DFT results

| formula | space group | method | modulus of elasticity in shear [GPa] | E [GPa] |
|---|---|---|---|---|
| Mn5Ni5Ga2 | Amm2, #38 | r2SCAN | 67 | 172 |